First-principles data

When FeNi4Pt3 in Immm is calculated with r²SCAN, the local magnetic moment on Fe is 3.40 μB. We ran r²SCAN on Ca2Ag3GaGe4 in P-4m2 and found that its unscreened plasma frequency is 4.58 eV, its rms electron group velocity at E_F is 8.07 ×10⁵ m/s, its ρλ is 20.1 ×10⁻¹⁶ Ω m², its lowest Drude plasma frequency is 1.73 eV, its largest intraband plasma frequency is 5.48 eV and its ρλ product along the best axis is 14.3 ×10⁻¹⁶ Ω m². We ran r2SCAN+U on cordylite-(Ce) NaBaCe2(CO3)4F and found that its V_zz(Na) is -0.84 ×10²¹ V/m², its asymmetry parameter η of the Na EFG tensor is 0.00, its absolute value of eQV_zz/h at the sodium nucleus is 2.12 MHz, its highest ν_NQR(Na) is 1.06 MHz, its V_zz(Ba) is 8.44 ×10²¹ V/m² and its asymmetry parameter η of the Ba EFG tensor is 0.00. When Ba3Ni4Ga4 in I-43m is calculated with r²SCAN, the σ_abs/V for a small spherical nanoparticle in water at λ = 400–700 nm is 21 μm²/μm³ and the σ_abs/V for a small spherical nanoparticle in water at λ = 700–1350 nm is 6.3 μm²/μm³. When BaZn2Al4 in Cmmm is calculated with r²SCAN, the ρλ figure of merit along the worst transport axis is 25.1 ×10⁻¹⁶ Ω m². When EuBiO2(NO3) in Cm is calculated with r²SCAN, the average Bader volume of Eu is 17.1 Å3, the average Bader volume of Bi is 21.7 Å3, the average Bader volume of N is 6.1 Å3 and the average Bader volume of O is 13.5 Å3. We ran r2SCAN+rVV10 shifted to the HSE06 gap on K3Y2BiS6 in C2/m and found that its E_onset (direct absorption, α = 1/μm) is 3.89 eV, its calculated absorption edge offset above E_g is 0.32 eV, its E_onset (direct absorption, α = 10/μm) is 4.07 eV, its α_direct at λ = 589 nm is 0.00 per μm and its ideal PCE at 0.5 μm absorber thickness (direct transitions only) is 0.1 %. When PbSe in P63mc is calculated with HSE, the calculated smallest direct band-gap energy E_g,dir is 0.75 eV, the calculated energy gap including spin-orbit interaction is 0.11 eV and the calculated lowest direct bandgap including spin-orbit interaction is 0.17 eV. Experimentally, PbSe (rocksalt, Fm-3m) has a smallest direct gap of 0.29 eV (300 K) and a band gap of 0.26 eV (direct). We ran r²SCAN on Ta2MoB2 in P4/mbm and found that its Fermi-level density of states g(E_F) in the presence of SOC is 0.20 per eV per atom. When Y2NiPtC in P4/mmm is calculated with r²SCAN, the unscreened plasma energy of the conduction electrons is 4.18 eV, the smallest eigenvalue of the unscreened plasma frequency tensor is 3.58 eV, the first (lowest) plasmon energy is 7.36 eV, the total solar absorptance of an opaque surface is 46 %, the luminous transmittance T_lum for a 10 nm thin film is 28 % and the width of the energy range where the principal components of Re ε differ in sign is 0.00 eV. When LiMgCd6 in P-6m2 is calculated with r²SCAN, the ε′(633 nm) is -31 and the imaginary part of the dielectric constant at a wavelength of 633 nm is 20. We ran r²SCAN on weberite-type Gd3NbO7 in Cmcm and found that its elastic modulus c11 is 289 GPa, its elastic modulus c12 is 95.4 GPa, its elastic modulus c13 is 124 GPa, its elastic modulus c22 is 206 GPa, its elastic modulus c23 is 63.9 GPa and its elastic modulus c33 is 290 GPa. We ran r2SCAN+rVV10 on KLiThSe3 in Cmcm and found that its convex hull distance ΔE_hull is 2 meV per atom, its cohesive energy is 4.62 eV/atom, its ρ_calc is 5.08 g/cm3 and its ΔE_f with SOC is -1.788 eV/atom. We ran r²SCAN on NbMo8 in I4/mmm (remark: metallic, and in good metals electrons carry most of the heat) and found that its ratio of bulk to shear moduli (K/G) is 2.16, its longitudinal sound velocity is 6.49 km s⁻¹, its transverse speed of sound is 3.47 km s⁻¹, its Debye sound velocity v_D is 3.88 km s⁻¹, its Debye temperature is 459 K and its minimum lattice thermal conductivity κ_min is 1.2 W m-1 K-1. When YPdSn2 in P4/nmm is calculated with r²SCAN, the unscreened plasma energy of the conduction electrons is 4.86 eV, the smallest eigenvalue of the unscreened plasma frequency tensor is 1.07 eV, the first (lowest) plasmon energy is 13.12 eV, the total solar absorptance of an opaque surface is 42 %, the luminous transmittance T_lum for a 10 nm thin film is 23 % and the width of the energy range where the principal components of Re ε differ in sign is 0.56 eV. We ran r2SCAN+rVV10 on KBBr4 in Pmn21 and found that its average K Bader charge is 0.87 e, its average B Bader charge is 1.52 e and its average Br Bader charge is -0.60 e. We ran r2SCAN+rVV10 on Na2Cd3Br8 in C2/m and found that its V_zz(Na) is 0.30 ×10²¹ V/m², its asymmetry parameter η of the Na EFG tensor is 0.34, its absolute value of eQV_zz/h at the sodium nucleus is 0.767 MHz and its highest ν_NQR(Na) is 0.391 MHz. We ran HSE on RaTe2 in C2/c and found that its calculated band-gap energy is 1.04 eV. We ran r²SCAN on Y2AuZn in P4/mmm and found that its unscreened plasma energy of the conduction electrons is 3.95 eV, its smallest eigenvalue of the unscreened plasma frequency tensor is 3.60 eV, its first (lowest) plasmon energy is 12.25 eV, its quasi-static Q_LSPR (−ε_1/ε_2) at 633 nm is 0.15, its total solar absorptance of an opaque surface is 44 % and its luminous transmittance T_lum for a 10 nm thin film is 38 %. When Ca8ZnGa2 in C2/m is calculated with r²SCAN, the ε′(633 nm) is -5.6 and the imaginary part of the dielectric constant at a wavelength of 633 nm is 12. When NaLiNi2F6 in R3 is calculated with r2SCAN+U, the Curie point T_c is 86 K, the mean-field estimate of the ordering temperature is 124 K, the Weiss constant θ is -127 K and the magnon bandwidth W is 32 meV. We ran r²SCAN on MgRhCu2 in I-4m2 and found that its imaginary part of the interband dielectric function at 3 eV is 12 and its imaginary part of the interband dielectric function at 5 eV is 6.0. We ran r²SCAN on AgRuF5 in C2/c and found that its electron effective mass m* is 35.00 m0. When KGaS2 in C2/c is calculated with r²SCAN, the electron effective mass for density of states calculations is 0.34 m0, the N_C (300 K) is 4.9e+18 cm⁻³, the splitting between the lowest and second-lowest conduction bands is 0.30 eV, the effective mass (holes) is 2.1 m0, the effective hole mass for density of states calculations is 3.8 m0 and the N_v at room temperature is 1.9e+20 cm⁻³. When Sr2RhZrO6 in Fm-3m is calculated with r²SCAN, the average Bader volume of Sr is 16.5 Å3, the average Bader volume of Rh is 10.3 Å3, the average Bader volume of Zr is 9.6 Å3 and the average Bader volume of O is 12.9 Å3. We ran r²SCAN on Mg2Pd3Au3 in Pmmm and found that its V_zz(Mg) is 0.28 ×10²¹ V/m², its asymmetry parameter η of the Mg EFG tensor is 0.86, its absolute value of eQV_zz/h at the magnesium nucleus is 1.33 MHz and its highest ν_NQR(Mg) is 0.360 MHz. When TiRuPtGa in I-4m2 is calculated with r²SCAN, the CIE L* is 77, the color coordinate a* is 1, the yellowness (b*) is -4 and the chroma (C*_ab) is 4. We ran r²SCAN on Ti5RhPd4 in P4/mmm and found that its cell volume per atom is 15.3 Å^3/atom. We ran r²SCAN on Ti5Mn3 in P4/mmm and found that its average Ti Bader charge is 0.89 e and its average Mn Bader charge is -1.49 e. We ran r²SCAN on Ta2Nb3Mo4 in P-3m1 and found that its ε′(633 nm) is -1.8 and its imaginary part of the dielectric constant at a wavelength of 633 nm is 26. When Sc2NiZn in P4/mmm is calculated with r²SCAN, the DOS at the Fermi level is 0.58 per eV per atom. We ran r²SCAN on YZrMo4 in F-43m and found that its average Y Bader charge is 1.51 e, its average Zr Bader charge is 1.33 e and its average Mo Bader charge is -0.71 e.